Calculated properties

orthorhombic CoMnTi (space group Imma) was studied in r²SCAN with spin–orbit coupling, where its orbital magnetic moment of titanium with spins along the a axis equals -0.020 Bohr magnetons, its orbital magnetic moment of manganese with spins along the a axis equals 0.010 Bohr magnetons, its Ti orbital moment for magnetization along the b axis equals -0.025 Bohr magnetons and its Mn orbital moment for magnetization along the b axis equals 0.011 Bohr magnetons.

Within DFT-r2SCAN, cubic Mn4P6N12S (space group I-43m) is found to have a root-mean-square displacement of Mn along one axis at 0 K of 0.044 Å, a root-mean-square displacement of P along one axis at 0 K of 0.037 Å, a root-mean-square displacement of N along one axis at 0 K of 0.051 Å and a root-mean-square displacement of S along one axis at 0 K of 0.050 Å.

Within r²SCAN+rVV10 with HSE06 band edges, 1L-PtTeS/1L-platinum ditelluride (remark: unreliable, as it has next to no gap; this method missed its lab check) is found to have a conduction band offset ΔEc (positive if lower in PtTe2) of -0.562 eV.

Within DFT-r2SCAN, tetragonal Au2RhY (space group P4/mmm) is found to have an electric field gradient Vzz at Au of 12.7 ×10²¹ V/m² and an EFG asymmetry parameter η at the Au site of 0.96.

rhombohedral CrLa6O12 (space group R-3) was studied in HSE06 with spin–orbit coupling (remark: The holes are so heavy that they may hop rather than move in bands, which the calculation assumes), where its intrinsic carrier concentration ni at T = 900 K equals 1.2e+16 cm⁻³.

Within DFT-r2SCAN, orthorhombic AlGa2AuCa (space group Imm2) is found to have an electric field gradient Vzz at Au of -18.4 ×10²¹ V/m² and an EFG asymmetry parameter η at the Au site of 0.03.

Within r²SCAN with HSE06 band edges, substitutional Fe on the Te site in gamma-TeO2 (space group P212121) is found to have a zero-phonon energy for electron capture at a centre of charge 0 of 2.98 eV, a structural relaxation energy after a defect of charge 0 captures an electron of 1.28 eV, an avg. phonon energy (e⁻ capture at q = 0) of 76 meV, an Eem (radiative e⁻ capture, initial charge 0) of 1.70 eV and a PL FWHM (300 K, electron capture, initial charge 0) of 0.78 eV.

Within r²SCAN+rVV10 with HSE06 band edges, Pmmn Cu3Al(100) on F-43m BN(111)B (remark: this method failed a lab check: a barrier's change between two metals on one substrate) is found to have an electron Schottky barrier of 3.22 eV and a hole Schottky barrier of 2.57 eV.

triclinic PdHg2TlBr8 (space group P-1) was studied in r²SCAN+rVV10 shifted to the HSE06 gap, where its α at 589 nm (direct transitions only) equals 5.1 per μm.

Within r²SCAN+rVV10 shifted to the HSE06 gap, tetragonal LaAsOSe2 (space group P4/nmm) is found to have a refractive index at a wavelength of 589 nm of 1.79.

Substitutional Pm on the Ca site in monoclinic WCaSr2O6 (at the allowed chemical potentials that minimize its formation energy) was studied in r²SCAN with HSE06 band edges (remark: further charges may be stable), where its formation energy (EF = Eg/2) equals -1.18 eV.

Au(111) on BiOCl(001) (matlockite structure) was studied in r²SCAN+rVV10 with HSE06 band edges, where its electron Schottky barrier equals 0.27 eV.

Within PBE0, substitutional Mg on the Al site adjacent to a vacancy on the Al sublattice in rhombohedral AlLaO3 (remark: the host may rearrange around Mg_Al–v_Al(0); a level of Mg_Al–v_Al may be missing) is found to have a (2-/0) charge transition level above the VBM of 1.72 eV.

monoclinic C10H2F4 (space group P21/c) was studied in r²SCAN+rVV10, where its mean net atomic charge of H from Bader analysis equals 0.21 e.

Within DFT-r2SCAN, a neutral vacancy in cubic diamond (C) (C-rich chemical potentials) is found to have a formation energy without structural relaxation of 7.09 eV and a change in net magnetic moment of 0.0 Bohr magnetons.

K2VAs2 (space group Ibam) was studied in r²SCAN with spin–orbit coupling, where its As orbital moment for magnetization along the c axis equals 0.009 Bohr magnetons and its orbital magnetic moment of arsenic with spins along [140] equals 0.007 Bohr magnetons.

orthorhombic C24H8 (space group Cmc21) was studied in r²SCAN+rVV10, where its mean net atomic charge of C from Bader analysis equals -0.03 e and its mean net atomic charge of H from Bader analysis equals 0.08 e.

Measurements on CuCsS6 (P-1) find a band gap of 2.2 eV. triclinic CuCsS6 (space group P-1) (r2SCAN+rVV10 optimized structure) was studied in G0W0 from r²SCAN, plus r²SCAN's shift by spin-orbit coupling, where its calculated band gap Eg equals 2.20 eV.

NaLiCoCl4 (space group C2) was studied in r²SCAN+U+rVV10 shifted to the HSE06 gap, where its calculated absorption edge offset above Eg equals 0.25 eV.

Within r²SCAN with HSE06 band edges, an In interstitial in thortveitite-type In2Si2O7 (at the allowed chemical potentials that minimize its formation energy) (remark: further charges may be stable) is found to have a ΔEf(q = +1) with the Fermi energy at the VBM of 0.25 eV.

tetragonal CoMgScY (space group P4mm) was studied in r²SCAN with spin–orbit coupling, where its Y orbital moment for magnetization along the c axis equals -0.005 Bohr magnetons and its orbital magnetic moment of yttrium with spins along the a axis equals -0.005 Bohr magnetons.

O on N's site in Ba2GaGeN (space group P21/m) (in the growth that favours it most) was studied in r²SCAN+rVV10 with HSE06 band edges (remark: further charges may be stable), where its ΔEf(q = +1) with the Fermi energy at the VBM equals 0.10 eV and its ΔEf(q = 0) with the Fermi energy at the VBM equals 0.47 eV.

monoclinic Zn4Ba5 (space group C2/m) was studied in DFT-r2SCAN, where its calculated band gap Eg equals 0.00 eV.

Within r²SCAN with HSE06 band edges, a Nb interstitial in B-Nb2O5 (at the allowed chemical potentials that minimize its formation energy) (remark: further charges may be stable) is found to have a ΔEf(q = +5) with the Fermi energy at the VBM of -15.00 eV, a ΔEf(q = +4) with the Fermi energy at the VBM of -11.75 eV, a ΔEf(q = +3) with the Fermi energy at the VBM of -8.44 eV, a ΔEf(q = +2) with the Fermi energy at the VBM of -5.08 eV and a ΔEf(q = +1) with the Fermi energy at the VBM of -1.64 eV.